amorphous In-Ga-Zn oxide (In:Ga:Zn = 1:1:2), Zn atom (neighbours O at 1.82, 1.89 and 1.95 Å; nearest metal Zn at 2.68 Å; 3.0 Å from the defect) at an O vacancy (charge +2; the missing O was bonded to 2 In and 2 Zn; nearest metals Zn at 2.0 Å, In at 2.4 Å, In at 2.4 Å, Zn at 3.0 Å and Ga at 3.4 Å)
functional: HSE06 on r2SCAN geometries
remark: such values missed their lab check; a learned potential made the glass; includes a lasting rearrangement of the glass
⁶⁷Zn NMR quadrupolar coupling parameter C_Q: 55.1 MHz
EFG asymmetry parameter η: 0.52

non-crystalline In–Ga–Zn oxide with [In]:[Ga]:[Zn] = 2:1:1, Zn atom (neighbours O at 1.91, 1.93 and 1.99 Å; H at 1.73 Å; nearest metal Zn at 2.94 Å; 1.73 Å from the defect) at an O vacancy holding one H (charge -1; as H on metal; the missing O was bonded to 3 In and 1 Zn; nearest metals Zn at 1.9 Å, In at 2.2 Å, In at 2.2 Å, In at 2.8 Å and Zn at 3.5 Å)
functional: HSE06 on r2SCAN geometries
remark: such values missed their lab check; a learned potential made the glass; it may ionize in a larger cell; metals trap two of the electrons, and in HSE06 such forms are almost never as stable as charge +1; the sign means little, as η is near 1
⁶⁷Zn NMR quadrupolar coupling parameter C_Q: -16.7 MHz
EFG asymmetry parameter η: 0.90

amorphous In-Zn oxide (In:Zn = 1:5), Zn atom (bonded to 5 O; 2.89 Å from the defect) at interstitial H (charge -1; as a hydroxyl; nearest metals Zn at 2.3 Å, Zn at 2.3 Å, Zn at 2.6 Å, Zn at 2.7 Å and Zn at 2.9 Å)
functional: r2SCAN
remark: such values missed their lab check; a learned potential made the glass; it may ionize in a larger cell; metals trap two of the electrons, and in HSE06 such forms are almost never as stable as charge +1
⁶⁷Zn NMR quadrupolar coupling parameter C_Q: -19.5 MHz
EFG asymmetry parameter η: 0.56

amorphous In-Ga-Zn oxide (In:Ga:Zn = 2:1:3), Zn atom (bonded to 5 O at 1.97 to 2.23 Å), defect-free, quenched sample 2
functional: r2SCAN
remark: such values missed their lab check; a learned potential made the glass
⁶⁷Zn NMR quadrupolar coupling parameter C_Q: 14.3 MHz
EFG asymmetry parameter η: 0.48

amorphous In-Ga-Zn oxide (In:Ga:Zn = 3:1:2), Zn atom (bonded to 4 O; 3.81 Å from the defect) at an O vacancy (charge 0; the missing O was bonded to 1 In, 2 Ga and 1 Zn; nearest metals In at 1.7 Å, Ga at 2.0 Å, Zn at 2.1 Å, Ga at 2.2 Å and In at 3.7 Å)
functional: r2SCAN
remark: such values missed their lab check; a learned potential made the glass; it may ionize in a larger cell
⁶⁷Zn NMR quadrupolar coupling parameter C_Q: 11.0 MHz
EFG asymmetry parameter η: 0.13

non-crystalline In–Ga–Zn oxide with [In]:[Ga]:[Zn] = 4:2:3, Zn atom (bonded to 4 O; 3.35 Å from the defect) at interstitial H (charge -1; as H on metal; nearest metals In at 1.7 Å, In at 2.4 Å, In at 3.1 Å, Zn at 3.3 Å and Zn at 3.6 Å)
functional: HSE06 on r2SCAN geometries
remark: such values missed their lab check; a learned potential made the glass; usually not the lowest form at this charge
⁶⁷Zn NMR quadrupolar coupling parameter C_Q: 22.7 MHz

amorphous InZnO_x (In/Zn = 2/1), Zn atom (bonded to 5 O; 3.29 Å from the defect) at an O vacancy holding one H (charge +1; as H on metal; the missing O was bonded to 2 In and 2 Zn; nearest metals In at 2.1 Å, Zn at 2.2 Å, Zn at 2.6 Å, In at 2.6 Å and Zn at 3.3 Å)
functional: LAK on r2SCAN geometries
remark: such values missed their lab check; a learned potential made the glass
⁶⁷Zn NMR quadrupolar coupling parameter C_Q: 19.0 MHz

non-crystalline In–Ga–Zn oxide with [In]:[Ga]:[Zn] = 5:1:6, Zn atom (neighbours O at 1.90, 1.93 and 1.93 Å; H at 1.71 Å; nearest metal In at 2.95 Å; 1.71 Å from the defect) at an O vacancy holding one H (charge -1; as H on metal; the missing O was bonded to 2 In and 2 Zn; nearest metals Zn at 1.9 Å, In at 2.1 Å, In at 2.1 Å, Zn at 2.5 Å and In at 3.2 Å)
functional: r2SCAN
remark: such values missed their lab check; a learned potential made the glass; it may ionize in a larger cell; metals trap two of the electrons, and in HSE06 such forms are almost never as stable as charge +1
⁶⁷Zn NMR quadrupolar coupling parameter C_Q: 19.5 MHz
EFG asymmetry parameter η: 0.70

amorphous InGaZnO₄, Zn atom (bonded to 5 O; 2.67 Å from the defect) at interstitial H (charge +1; as a hydroxyl; nearest metals Ga at 2.4 Å, Ga at 2.7 Å, Zn at 2.7 Å, Ga at 2.8 Å and Ga at 3.2 Å)
functional: HSE06 on r2SCAN geometries
remark: such values missed their lab check; a learned potential made the glass; includes a lasting rearrangement of the glass
⁶⁷Zn NMR quadrupolar coupling parameter C_Q: -11.5 MHz

amorphous Ga-Zn oxide (Ga:Zn = 1:5), Zn atom (bonded to 4 O at 1.87 to 2.11 Å), defect-free, quenched sample 2
functional: r2SCAN
remark: such values missed their lab check; a learned potential made the glass; the sign means little, as η is near 1
⁶⁷Zn NMR quadrupolar coupling parameter C_Q: 22.6 MHz
EFG asymmetry parameter η: 0.93

amorphous InZnO_x (In/Zn = 1/2), Zn atom (bonded to 5 O; 2.45 Å from the defect) at interstitial H (charge -1; as a hydroxyl; nearest metals Zn at 2.4 Å, Zn at 2.5 Å, In at 2.6 Å, In at 2.6 Å and In at 2.8 Å)
functional: HSE06 on r2SCAN geometries
remark: such values missed their lab check; a learned potential made the glass; it may ionize in a larger cell; metals trap two of the electrons, and in HSE06 such forms are almost never as stable as charge +1; includes a lasting rearrangement of the glass
⁶⁷Zn NMR quadrupolar coupling parameter C_Q: -13.5 MHz

non-crystalline In–Ga–Zn oxide with [In]:[Ga]:[Zn] = 1:1:4, Zn atom (bonded to 4 O; 2.42 Å from the defect) at an O vacancy holding two H (charge 0; as two H on metals; the missing O was bonded to 1 In and 3 Zn; nearest metals Zn at 1.9 Å, Zn at 2.1 Å, Zn at 2.3 Å, In at 2.6 Å and Zn at 3.1 Å)
functional: HSE06 on r2SCAN geometries
remark: such values missed their lab check; a learned potential made the glass
⁶⁷Zn NMR quadrupolar coupling parameter C_Q: 23.2 MHz

amorphous In-Zn oxide (In:Zn = 1:3), Zn atom (bonded to 4 O at 1.97 to 2.06 Å), defect-free, quenched sample 4
functional: r2SCAN
remark: such values missed their lab check; a learned potential made the glass
⁶⁷Zn NMR quadrupolar coupling parameter C_Q: 35.6 MHz
EFG asymmetry parameter η: 0.21

amorphous GaZnO_x (Ga/Zn = 2/1), Zn atom (bonded to 4 O at 1.99 to 2.03 Å), defect-free, melt-quenched sample 2
functional: r2SCAN
remark: such values missed their lab check; a learned potential made the glass
⁶⁷Zn NMR quadrupolar coupling parameter C_Q: 8.4 MHz
EFG asymmetry parameter η: 0.88

amorphous GaZnO_x (Ga/Zn = 1/2), Zn atom (bonded to 3 O; to 4 O without the defect; 2.43 Å from the defect) at an O vacancy holding one H (charge +1; as H on metal; the missing O was bonded to 1 Ga and 3 Zn; nearest metals Ga at 1.8 Å, Zn at 1.9 Å, Zn at 2.4 Å, Zn at 3.0 Å and Zn at 3.2 Å)
functional: HSE06 on r2SCAN geometries
remark: such values missed their lab check; a learned potential made the glass
⁶⁷Zn NMR quadrupolar coupling parameter C_Q: 52.8 MHz

non-crystalline In–Ga–Zn oxide with [In]:[Ga]:[Zn] = 2:1:2, Zn atom (bonded to 4 O; 2.32 Å from the defect) at interstitial H (charge -1; as a hydroxyl; nearest metals Zn at 2.3 Å, In at 2.5 Å, Zn at 2.5 Å, In at 2.6 Å and Ga at 2.7 Å)
functional: LAK on r2SCAN geometries
remark: such values missed their lab check; a learned potential made the glass; it may ionize in a larger cell; metals trap two of the electrons, and in HSE06 such forms are almost never as stable as charge +1; includes a lasting rearrangement of the glass
⁶⁷Zn NMR quadrupolar coupling parameter C_Q: 22.7 MHz

non-crystalline In–Ga–Zn oxide with [In]:[Ga]:[Zn] = 10:1:1, Zn atom (bonded to 4 O at 1.91 to 2.04 Å), defect-free, melt-quenched sample 4
functional: r2SCAN with semicore states
remark: such values missed their lab check; a learned potential made the glass; the sign means little, as η is near 1
⁶⁷Zn NMR quadrupolar coupling parameter C_Q: -17.4 MHz

non-crystalline In–Ga–Zn oxide with [In]:[Ga]:[Zn] = 2:2:1, Zn atom (bonded to 3 O; to 4 O without the defect; 3.20 Å from the defect) at interstitial H (charge -1; as a hydroxyl; nearest metals Ga at 2.7 Å, Zn at 2.7 Å, In at 2.9 Å, In at 2.9 Å and In at 3.1 Å)
functional: r2SCAN
remark: such values missed their lab check; a learned potential made the glass; metals trap two of the electrons, and in HSE06 such forms are almost never as stable as charge +1
⁶⁷Zn NMR quadrupolar coupling parameter C_Q: 18.7 MHz
EFG asymmetry parameter η: 0.43

amorphous InZnO_x (In/Zn = 1/1), Zn atom (bonded to 5 O; to 4 O without the defect; 3.75 Å from the defect) at interstitial H (charge -1; as H on metal; nearest metals In at 1.8 Å, Zn at 1.9 Å, In at 2.5 Å, In at 2.8 Å and Zn at 2.8 Å)
functional: LAK on r2SCAN geometries
remark: such values missed their lab check; a learned potential made the glass; usually not the lowest form at this charge
⁶⁷Zn NMR quadrupolar coupling parameter C_Q: -14.2 MHz

non-crystalline In–Ga–Zn oxide with [In]:[Ga]:[Zn] = 1:3:6, Zn atom (bonded to 5 O; to 4 O without the defect; 2.38 Å from the defect) at interstitial H (charge -1; as a hydroxyl; nearest metals Zn at 2.4 Å, Zn at 2.4 Å, Zn at 2.6 Å, Ga at 2.7 Å and Ga at 2.8 Å)
functional: HSE06 on r2SCAN geometries
remark: such values missed their lab check; a learned potential made the glass; metals trap two of the electrons, and in HSE06 such forms are almost never as stable as charge +1; includes a lasting rearrangement of the glass
⁶⁷Zn NMR quadrupolar coupling parameter C_Q: -10.8 MHz